Computed values

crystal & space group & system & theory & remark & result \\
\hline
reaction 1/2 [RhCl3]2(g) + 3/2 HCHO(g) → Rh(s) + 3/2 CO(g) + 3 HCl(g) & - & - & RPBE//rev-vdW-DF2 & this method missed its lab check, putting depositions too far uphill & electronic reaction energy -1.07 eV; reaction free energy with each gas at 1 bar (200 °C) -2.83 eV; reaction free energy with each gas at 1 bar (300 °C) -3.14 eV; reaction free energy with each gas at 1 bar (400 °C) -3.46 eV \\
hydroxylated (101) face of α-cristobalite (SiO$_2$) bearing 4.9 Q³ silanols per nm² & - & etch step (*O)Si(OH)3 + HCOOH(g) → *OH + Si(OCHO)(OH)3(g) (HCOOH breaking the last Si-O back bond; once the site has reacted with 2 H2O), 1.63 nm² slab model & r²SCAN+rVV10 & not checked against measurements & adsorption energy before reaction (negative if bound) -0.88 eV; reaction energy (from the separated reactants to the separated products) 0.89 eV; reaction energy (from the separated reactants to the separated products, at the best site found) 0.77 eV; reaction energy (from the separated reactants to the adsorbed products, before desorption) -0.35 eV; desorption energy of the gaseous product 1.24 eV \\
amorphous InGaZnO4 of low density (5.53 g/cm³) & - & In atom (bonded to 6 O; 3.94 Å from the defect) at an O vacancy (charge 0; the missing O was bonded to 4 In; nearest metals In at 2.0 Å, In at 2.1 Å, In at 2.5 Å, In at 2.5 Å and Ga at 3.5 Å) & LAK on r²SCAN geometries & such values missed their lab check, which had only other elements; a learned potential made the glass & quadrupole coupling C_Q of ¹¹⁵In 146 MHz \\
gas-phase dissociative ionization e⁻ + AlCl3(SMe2) → AlCl3⁺ + Me2S + 2 e⁻ & - & - & PBE0-D3(BJ)//ωB97X-D3(BJ) & not checked against measurements & thermochemical threshold energy at 0 K 12.53 eV \\
orthorhombic V$_2$B$_3$ (vanadium boride) & Cmcm & - & HSE06 & not checked against measurements & ballistic conductance per area (across the (001) plane) 0.832 ×10¹⁵ S/m²; ballistic conductance per area (across the (100) plane) 0.745 ×10¹⁵ S/m²; ballistic conductance per area (across the (010) plane) 0.608 ×10¹⁵ S/m²; ballistic conductance per area (across the (110) plane) 0.741 ×10¹⁵ S/m²; ballistic conductance per area (across the (101) plane) 0.753 ×10¹⁵ S/m²; ballistic conductance per area (across the (011) plane) 0.827 ×10¹⁵ S/m² \\
reaction Cu(CH$_3$N(CH$_3$)CH$_2$C(CH$_3$)O)* → Cu* + CH$_3$N(CH$_3$)CH$_2$C(CH$_3$)O* on Al-terminated θ-CuAl$_2$(001) & - & - & r²SCAN+rVV10//rev-vdW-DF2 & the same calculation in rev-vdW-DF2 missed its lab check; the saddle has no imaginary mode on a rigid slab & activation barrier from the adsorbed reactant 0.49 eV \\
N migration at Pt(111) (toward the bulk) & - & N coverage 4.2 nm⁻² (2 per cell), least strongly bound atom, lowest-energy adsorption site → lowest-energy subsurface site (depth ≤ 2.15 Å), others stay on the surface & BEEF-vdW on rescaled rev-vdW-DF2 geometries & not checked against measurements; metastable, as a structure with two adatoms bonded lies lower & overall barrier (without zero-point energy) 0.88 eV \\
aniline adsorbed on bare Ir(111) & - & coverage 0.98 per nm², intact & rev-vdW-DF2 & the same calculation in r2SCAN+rVV10 missed its lab check & adsorption energy (negative if bound) -2.49 eV \\
Hf(NEt2)4 adsorbed on hydroxylated monoclinic ZrO2(-111), with 4.5 bridging OH per nm² & - & coverage 0.56 per nm², reacted: HfC16H41N4 (with H from the surface, on O) & RPBE-D3//r²SCAN+rVV10 & not checked against measurements; other products may be lower & reactive adsorption energy from the gas (negative if exothermic) -2.18 eV \\
a-InGaZnO (In:Ga:Zn = 10:1:1) & - & O atom (neighbours In at 2.13 Å (which has 6 O), In at 2.16 Å (5 O), In at 2.16 Å (6 O), In at 2.23 Å (5 O); 2.61 Å from the defect) at interstitial H (charge -1; as H on metal; nearest metals In at 1.8 Å, In at 2.1 Å, In at 2.8 Å, In at 2.8 Å and In at 2.8 Å) & HSE06 on r²SCAN geometries & such values missed their lab check; a learned potential made the glass; usually not the lowest form at this charge & quadrupole coupling C_Q of ¹⁷O -1.43 MHz; field-gradient asymmetry η 0.53 \\
oxygen atom in an interstitial hole at the Σ5 (310)[001] symmetric tilt coincidence-site-lattice boundary in CsCl-structure RhAl & - & solute concentration at the boundary of 1 atom/0.84 nm² & r2SCAN & not checked against measurements & segregation energy from an interstitial site in bulk RhAl (negative if bound) (most stable site) -3.00 eV \\
cubic AlP & - & substitutional sodium on the aluminum site (Na$_\text{Al}$), charge state -2, free-carrier scattering neglected, defect concentration 1 × 10²⁰ cm⁻³ & HSE06 (partly with r²SCAN force constants) + T-matrix and Boltzmann transport & the same calculation in r2SCAN missed its lab check on dopants that give free carriers; the defect's scattering is probably a little low & lattice thermal conductivity at 300 K (with only the defect's force-constant change) 44.9 W/(m K) \\
the gas-phase reaction Hf(iBu)(NMe2)3 → HfH(NMe2)3 + Me2C=CH2 & - & - & PBE0-D3(BJ) & not checked against measurements & activation enthalpy at 298 K (one step) 125.2 kJ/mol; activation entropy at 298 K and 1 bar (one step) -17 J/(mol K) \\
a free-standing (010) film of 4 cation layers cut from antipolar orthorhombic (Pbca) HfO2 & - & indexed on a 10.0 × 5.2 × 5.0 Å cell, bare & PBEsol on r²SCAN+rVV10 geometries & not checked against measurements; it may have no barrier to the lower form; only metastable & surface energy (mean of both faces) 1.8 J/m²; energy relative to the bulk monoclinic (P21/c) phase 738.8 meV per cation; magnitude of the difference between its faces' vacuum levels 0.00 eV \\
O at the coincidence interface of Ir(111) with bcc Ta(110) & - & one solute atom per 0.77 nm², matched at 6:5 surface cells, rotated by 19.5°, Ta strained by 0.8% and -1.3% & r2SCAN & not checked against measurements; an idealized interface, with no sites tried inside the Ta; the conductor would break within itself first & free-surface segregation energy from a substitutional site in bulk Ir (negative if bound) (solute on the Ir fracture surface) -3.74 eV \\
Si$_{44}$N$_{62}$H$_{26}$ model of a-SiN:H with 20% hydrogen content & - & reaction Si-H + NH3 → Si-NH2 + H2 of one molecule with one Si-H bond, local geometry of one 1.48 Å bond selected for an energetically low transition state: target Si 1.48 Å from its H and 1.72, 1.73 and 1.75 Å from its three N, outgoing H linked to 1 Si & r²SCAN on r²SCAN+rVV10 geometries & not checked against measurements; the glass is a bond-switching model & energy of the molecule beside the bond before it reacts (relative to the free gas and the empty glass) 0.57 eV \\
an O vacancy holding one H in amorphous In-Ga-Zn oxide (In:Ga:Zn = 3:1:1) & - & charge 0, with H bonded to In at 1.79 Å, In at 2.29 Å, and 2.71 Å from the nearest O & r2SCAN & a learned potential made the glass & Bader charge of H -0.45 e \\
orthorhombic Hf0.5Zr0.5O2(100) on amorphous Al2O3 & - & Al atom (bonded to 5 O at 1.80 to 1.93 Å; 0.8 Å into the amorphous Al2O3 from the interface) in a stack & r²SCAN ΔSCF on HSE06 geometries & atoms' shifts narrowly missed their lab check; one small model of the interface; the alloy is an ordered stand-in; the frozen core made Al's shifts 12% off in test molecules & core-level Al 2p binding-energy shift (relative to the mean line inside the amorphous Al2O3) -0.05 eV \\
atomic Cl adsorbed on fluorinated wurtzite ZnO(10-10), with 11.9 F per nm² & - & coverage of 0.75 × 10¹⁴ cm⁻² & r²SCAN+rVV10 & the gap nearly closes, so it's sensitive to the cell and method; the surface is metastable, as it has a lower form; a bond of the surface opens & deformation energy of the surface 2.04 eV; interaction energy of the deformed adsorbate and surface -3.56 eV; nonlocal dispersion term of the adsorption energy -0.23 eV; zero-point energy change on adsorption 0.03 eV; highest harmonic wavenumber of the adsorbate 307 cm-1 \\
gas-phase dissociation FeCpCl(CO)⁺ → FeCl(CO)⁺ + Cp & - & - & ωB97M-V//ωB97X-D3(BJ) & not checked against measurements & dissociation energy at 0 K 2.99 eV \\
6-atom W cluster on TiN(111), with a full layer of O in the places of the next N, and H on one O in three & - & most stable three-dimensional or standing geometry & r²SCAN+rVV10 & an idealized termination & shortest W-W distance within the cluster 2.37 Å; shortest distance to a surface O atom 2.13 Å; net Bader charge on the cluster 1.58 e; net Hirshfeld spin moment on the cluster 0.0 μB; adhesion energy against the free cluster frozen in this shape (positive if bound) 5.99 eV \\
a-InGaZnO (In:Ga:Zn = 1:1:4) & - & O atom (bonded to 1 In, 1 Ga and 1 Zn; 3.76 Å from the defect) at an O vacancy holding one H (charge +1; as H on metal; the missing O was bonded to 1 Ga and 2 Zn; nearest metals Ga at 1.7 Å, Zn at 1.9 Å, Zn at 2.9 Å, Ga at 3.4 Å and Zn at 3.4 Å) & LAK on r²SCAN geometries & such values missed their lab check; a learned potential made the glass & quadrupole coupling C_Q of ¹⁷O 4.73 MHz \\
Ga-Zn-O in the amorphous phase (Ga:Zn at. ratio 1:5) & - & Zn atom (bonded to 4 O at 1.91 to 2.07 Å), quenched sample no. 2, free of defects & HSE06 on r²SCAN geometries & such values missed their lab check; a learned potential made the glass & quadrupole coupling C_Q of ⁶⁷Zn -22.1 MHz \\
amorphous MoO3 with 4.1 OH per nm² (a model of molybdenum's native oxide) & - & HfCl4 adsorbed on a full inhibitor layer of butanethiol (bound by BuSH + OH* → C4H9S* + H2O; 4.1 per nm²), less one molecule per cell,, 1.46 nm² cell & HSE06-D3(BJ)//r²SCAN+rVV10 & not checked against measurements; one patch of a glass that a learned potential made & molecular adsorption energy (negative if bound) -1.32 eV \\